Simulation summary

formula & case & theory & remark & result \\
\hline
Ag at the Σ19 (116)[11̄0] STGB in bcc Mo & one solute atom per 0.61 nm² & DFT-PBEsol & the same calculation in r2SCAN missed its lab check & impurity segregation energy from substitutional solution in bulk molybdenum, energetically most favourable site (negative if bound) -1.23 eV \\
Mg at the coincidence interface of Mo(110) with β-Si3N4(0001) & one solute atom per 1.05 nm², matched at 15:2 surface cells, rotated by 19.5°, Si3N4 strained by 3.6% and 1.5% & RPBE & not checked against measurements; an idealized interface, with no sites tried inside the Si3N4 & impurity segregation energy from substitutional solution in bulk molybdenum, energetically most favourable site (negative if bound) -1.09 eV \\
manganese at the coincidence-lattice interface of molybdenum (110) with the oxygen-terminated (0001) face of α-quartz SiO₂ & substituting on the most compressed Mo site, one solute atom per 1.19 nm², matched at 17:6 surface cells, rotated by 4.7°, SiO2 strained by -0.9% and -4.3% & DFT (r2SCAN) & not checked against measurements; an idealized interface, with no sites tried inside the SiO2; the partner has distorted & energy of the segregated solute minus that of the solute on a substitutional site in bulk Mo -0.43 eV \\
Sn-segregated Mo(110)/TiN(001) coincidence interface & one solute atom per 0.84 nm², matched at 12:10 surface cells, rotated by 26.2°, TiN strained by -1.9% and -4.1% & RPBE & not checked against measurements; an idealized interface, with no sites tried inside the TiN & impurity segregation energy from substitutional solution in bulk molybdenum, energetically most favourable site (negative if bound) -0.61 eV \\
phosphorus at the coincidence-lattice interface of molybdenum (110) with the aluminum-terminated (0001) face of α-phase Al₂O₃ & substituting for Mo 1.6 Å from the interface plane, one solute atom per 0.77 nm², matched at 11:4 surface cells, rotated by 7.1°, Al2O3 strained by 2.4% and -3.9% & DFT (r2SCAN) & not checked against measurements; an idealized interface, with no sites tried inside the Al2O3; the cell's two interfaces act on each other across the thin layer & energy of the segregated solute minus that of the solute on a substitutional site in bulk Mo -1.19 eV \\